Simulation summary

Sb-containing Si(001) at +3.5% strain in equilibrium with a reservoir of As at Δμ = −0.1 eV / r²SCAN / specific surface energy 0.651 J/m^2 / threshold chemical potential for clearing -0.881 eV / average surface stress 2.00 N/m / distance to the nearest phase transition 0.70 eV / ΔE (segregation) -1.12 eV